Task: estimate the r2SCAN+rVV10 result for the tetragonal ZnGeAs₂ (110)/tetragonal AlInAs₂ (112) [zincblende (110)] heterojunction, coincidence cell 2 (remark: not checked against measurements).
Answer: Ev(film) - Ev(substrate) 0.28 eV and Ec(film) - Ec(substrate) -0.26 eV